Simulation summary

According to PET-OMat-S (machine-learned potential), tetragonal Pt₅Pd₄Fe₄ (space group I4/m, #87) has a bulk modulus B of 185 GPa.